DFT results

DFT-PBE gives HfN [#194] (-3% biaxial strain in the (0001) plane, other dimensions held) a minimum optical phonon frequency ω_min at the Γ point (imaginary modes negative) of 139.8 cm^-1.
GLLB-SC predicts that ordered Cd0.5Zn0.5Te [#160] (+1% uniaxial strain along [11-20]) has a directionally averaged hole effective mass (harmonic mean) of 0.193 m_0.
MEAM (force field) predicts that MnFe2Co9 [#123] has a bulk modulus B0 of 204 GPa.
HSE06@PBE predicts that InGaAl2P4 [#6] (+0.75% uniaxial strain along [010]) has a calculated Eg (direct) of 2.215 eV.
DFT-PBEsol predicts that AgHF2 [R-3m] has a unit cell dimension a of 3.711 Å, a c lattice constant of 14.01 Å, a ρ_calc of 4.379 g/cc, an avg. NN distance rNN of 1.471 Å, a minimum first-shell coordination distance d_min of F of 1.145 Å and a d_max from F to its first coordination shell of 1.145 Å.
SevenNet-l3i5 (machine-learned potential) gives CaZn3O4 [P3m1] (remark: without LO-TO splitting) an ω_max(Γ) of 577 cm^-1.
PBE0 predicts that LuCrO3 [Pnma] (remark: not the ground state) has a calculated band-gap energy of 4.98 eV.
MACE-MPA-0 (machine-learned potential) gives TiTaWVC2 [#6] a cell volume per atom of 12.6 Å3/atom.
DFT-r2SCAN gives ordered Si0.5Ge0.5 [#194] a cell volume per atom of 17.9 Å3/atom.
GFN1-xTB (tight binding) gives SnSi11 [#115] (+1% biaxial strain in the (001) plane) a strain-induced change in total energy of 1.696 meV/atom and an avg. in-plane stress (+ = tension) of 1.178 GPa.
PET-MAD-S 1.6+D3(BJ) (machine-learned potential) predicts that 4H-ZnS (-3% biaxial strain in the (0001) plane) has a strain-induced change in total energy of 17.69 meV/atom and an avg. in-plane stress (+ = tension) of -5.095 GPa.
mBJ predicts that GaAlO3 [#8] has an average electron effective mass of 0.39 m_0.